DFT results

gallium mononitride in P63mc, Cd_Ga at an a-type edge threading dislocation, Burgers vector 1/3⟨11-20⟩, line along [0001], glide plane (1-100), core structure: 8 ring, one defect per 10.4 Å of line by dielectric-dependent r²SCAN hybrid on r²SCAN geometries (remark: the same calculation in r2SCAN missed its lab check in Si; the clean core has a lower form, which was corrected for) => binding energy to the dislocation in charge state -1 (positive = attractive) 2.08 eV
elemental silicon in Fd-3m, H on an interstitial site at the Shockley partial with a 90° angle between Burgers vector and dislocation line, Burgers vector 1/6⟨112⟩, line along ⟨110⟩, glide plane (111), core structure: glide set, with the single-period reconstruction, one defect per 15.4 Å of line by HSE06 on r²SCAN geometries (remark: the same calculation in r2SCAN missed its lab check; the clean core has a lower form, which was corrected for) => Eb to the dislocation (Eb > 0 attractive), EF − E_VBM = 0.1 eV 0.43 eV, Eb to the dislocation (Eb > 0 attractive), EF − E_VBM = 0.98 eV 0.90 eV
indium monophosphide in F-43m, V_P at the P core of the 30° Shockley partial dislocation, Burgers vector 1/6⟨112⟩, line along ⟨110⟩, glide plane (111), core structure: glide set, with its core atoms paired along the line, one defect per 16.7 Å of line by r2SCAN meta-GGA (remark: this method missed its lab check in Si; includes the potential of a charged line, which depends on the cell) => Eb to the dislocation (Eb > 0 attractive), EF − E_VBM = 0.49 eV 1.14 eV, Eb to the dislocation (Eb > 0 attractive), EF − E_VBM = 0.99 eV 1.68 eV
carborundum in P63mc, Ta_Si at an a-type edge threading dislocation, 4H polytype, Burgers vector 1/3⟨11-20⟩, line along [0001], glide plane (1-100), lowest core structure found, one defect per 10.1 Å of line by HSE06 on r²SCAN geometries (remark: the same calculation in r2SCAN missed its lab check in Si; may not be converged with the cell's size; a better reconstructed core would probably bind less) => Eb to the dislocation (Eb > 0 attractive), EF − E_VBM = 0.97 eV 3.14 eV, Eb to the dislocation (Eb > 0 attractive), EF − E_VBM = 1.89 eV 3.94 eV
aluminium nitride in P63mc, Fe replacing Al at a mixed edge–screw threading dislocation with an a+c Burgers vector, Burgers vector 1/3⟨11-23⟩, line along [0001], glide plane (1-100), lowest core structure found, one defect per 10.0 Å of line by dielectric-dependent r²SCAN hybrid on r²SCAN geometries (remark: the same calculation in r2SCAN missed its lab check in Si; may not be converged with the cell's size) => Eb to the dislocation (Eb > 0 attractive), EF at midgap, q_core = -1, q_bulk = 0 0.89 eV
elemental tantalum in Im-3m, V substituting for Ta at a ⟨100⟩ edge dislocation, Burgers vector ⟨100⟩, line along ⟨011⟩, glide plane (011), one defect per 9.3 Å of line by RPBE on PBEsol geometries (remark: the same calculation in r2SCAN missed its lab check) => binding energy to the dislocation (positive = attractive) 0.92 eV